First-principles data

crystal, symmetry, system, theory, ¹⁷O CQ [MHz], integrated spin magnetization in the atom's Voronoi volume [electrons]
wurtzite zinc oxide, "P6_3mc, No. 186", "V_Zn–Al_Zn complex, charge +1, spin 1, about Cs symmetry, nucleus: O with 3 Zn at 2.00 to 2.01 Å, with the most spin, mean of 2 alike", r2SCAN on HSE06 geometries, -6.89, 0.572